Computed values

Compound	Symmetry	System	Method	Remark	Magnetic moment per atom [Bohr magnetons per atom]	expt.
tetragonal spinel Mn3O4	-	ε_biax = -1% in the (100) plane	PBEsol	not the ground state	1.83	unstrained Mn3O4 (body-centred tetragonal, I41/amd): saturation moment per atom 0.264 μB (0 K)
TiVO4	Pmn2_1	-	PBE	-	0.17	-